Computed values

Formula & Space group & System & Functional & Remark & Average outward displacement of the defect's nearest neighbors [Å] & Largest displacement magnitude among host-lattice atoms [Å] \\
\hline
skutterudite Ru4NdSb12 & - & point defect Sb_Ru×, cell size N_atoms = 34 & DFT-PBEsol & - & 0.256 & 0.271 \\
Zn5MgS2Se4 & No. 8 & point defect v_Zn× (site 1 of 5), cell size N_atoms = 24 & DFT-r2SCAN & - & -0.009 & 0.108 \\
Mo6WNb & No. 123 & point defect v_Mo× (site 3 of 3), cell size N_atoms = 32 & DFT-r2SCAN & - & -0.029 & 0.073 \\
Mo4S7Te & No. 8 & point defect v_Mo× (site 4 of 4), cell size N_atoms = 24 & r2SCAN+D3(BJ) & - & -0.025 & 0.440 \\
MgYSn2 & P4/mmm & neutral Mg-on-Sn antisite, 32-atom cell & DFT-r2SCAN & - & -0.021 & 0.179 \\
Pd2NiZn & P4/mmm & neutral Zn-on-Pd antisite, 32-atom cell & DFT-PBEsol & - & -0.016 & 0.075 \\
Sn4Cu3Au4Ni & No. 47 & point defect Sn_Cu× (site 3 of 3), cell size N_atoms = 24 & DFT-r2SCAN & - & 0.085 & 0.160 \\
Sc3Te4 & No. 65 & point defect v_Te× (4-fold site), cell size N_atoms = 28 & DFT-r2SCAN & - & 0.052 & 0.068 \\
GaInScN3 & No. 9 & point defect v_Sc×, cell size N_atoms = 36 & DFT-r2SCAN & - & 0.239 & 0.344 \\
RuCr2 & No. 227 & point defect v_Ru×, cell size N_atoms = 24 & DFT-r2SCAN & - & -0.010 & 0.040 \\
Pb6S3Se2Te & No. 164 & point defect Se_S× (site 2 of 2), cell size N_atoms = 36 & DFT-HSE06 & - & 0.058 & 0.058 \\
Ir2SrSi2 & No. 139 & point defect v_Si×, cell size N_atoms = 45 & DFT-r2SCAN & - & 0.058 & 0.173 \\
Ni4AuIn & F-43m & neutral Ni-on-In antisite, 24-atom cell & DFT-r2SCAN & not the ground state; doubtful & -0.042 & 0.122 \\
Au4Mg4Ba3 & No. 71 & point defect v_Ba× (14-fold site), cell size N_atoms = 33 & DFT-r2SCAN & - & -0.028 & 0.093 \\
ThCr2Si2-type Co2SrSi2 & - & point defect Si_Co×, cell size N_atoms = 25 & DFT-r2SCAN & - & 0.121 & 0.132 \\
Zr2TiC2 & C2/m & neutral C vacancy (next to 1 Ti and 5 Zr), 30-atom cell & DFT-r2SCAN & - & 0.066 & 0.088 \\
AlCuRh14 & No. 123 & point defect v_Rh× (site 2 of 5), cell size N_atoms = 32 & DFT-r2SCAN & - & -0.038 & 0.049 \\
In12La3Ca & No. 123 & point defect v_La× (site 1 of 2), cell size N_atoms = 32 & DFT-PBEsol & - & -0.101 & 0.156 \\
Ga2In3Sc3N8 & No. 10 & point defect v_Sc× (site 2 of 2), cell size N_atoms = 32 & DFT-r2SCAN & - & 0.191 & 0.265 \\
Co2NiCuAl4 & P4/mmm & neutral Ni vacancy, 32-atom cell & DFT-r2SCAN & - & -0.073 & 0.077 \\